1. bcc Mo Σ9 (221)[11̄0] symmetrical tilt grain boundary containing Al, solute concentration per unit boundary area: 1.12 nm⁻²: PBEsol (remark: the same calculation in r2SCAN missed its lab check) segregation energy at the most stable site, relative to the most stable site in bulk Mo (negative = bound) -0.43 eV